First-principles data

Cu6Zn3Sn3Se4S8 (Cm), (20-1) surface, ending in Cu6Se4S2 over Zn3Sn3S6, from the bulk band edges | hybrid DFT (HSE06) | electron affinity: 5.19 eV
Fe2VGa (Fm-3m), neutral Fe vacancy, Fe-rich | DFT (r2SCAN) | unrelaxed formation energy: 1.27 eV | change of net moment: 2.2 μB
Ba$_{2}$Sb$_{3}$ (#14), Ba_Sb + Sb_Ba antisite pair, charge: 0 | r2SCAN+rVV10 (remark: ends as another defect, in which an exchanged atom lies far from the site that it was given) | energy to exchange two nearby atoms: 2.11 eV
Nb$_{7}$P$_{4}$(0 0 1) slab (#12), outermost layer Nb, subsurface NbP | DFT (r2SCAN) | work function: 3.49 eV
Cu$_{2}$V$_{6}$O$_{15}$ (#2) | r2SCAN+U | net magnetic moment: 0.09 μB/atom
GaTe (C2/m) | r2SCAN+rVV10 | nearest neighbours (Ga–Ga): 2.43 Å | nearest neighbours (Ga–Te): 2.68 Å
ScVO$_{2}$(SeO$_{3}$)$_{2}$ (#14), $\mathrm{Cr_{Sc}}$ center | r2SCAN with HSE06 band edges | emission width at 300 K (electron capture at charge +1): 0.62 eV
KZn4P3 (R-3m), Zn on K's site, in the growth that favours it most | r2SCAN with HSE06 band edges | formation energy with Fermi level at valence band top (charge +1): 0.34 eV | formation energy with Fermi level at valence band top (charge -1): 1.89 eV